Computed values

Interstitial Zn in rhombohedral Bi2Se3 in R-3m was studied in r2SCAN+rVV10, where its Q_Bader(Zn), q = +2 equals 0.82 e.
Within r2SCAN+rVV10, a top Zn atom (originally bonded to 5 F) carrying 1 hfac (the surface has 1 F fewer) on ZnF2(101) surface (simulation cell with a 1.32 nm² cross-section parallel to the surface) is found to have an atoms-in-molecules (AIM) Bader charge of Zn of 1.51 e, a total Bader charge of the ligands of -0.71 e, an outward displacement Δz of the zinc atom of 0.12 Å, a minimum Zn-surface bond length of 1.98 Å and a number of unbroken bonds between the Zn atom and the surface of 4.
A top Zn atom (originally bonded to 4 Cl) carrying 2 I (the surface has 2 Cl fewer) on (100)-oriented δ-ZnCl2 surface (simulation cell with a 1.82 nm² cross-section parallel to the surface) was studied in r2SCAN+rVV10, where its atoms-in-molecules (AIM) Bader charge of Zn equals 1.00 e, its total Bader charge of the ligands equals -0.76 e, its outward displacement Δz of the zinc atom equals 0.18 Å, its minimum Zn-surface bond length equals 2.28 Å and its number of unbroken bonds between the Zn atom and the surface equals 2.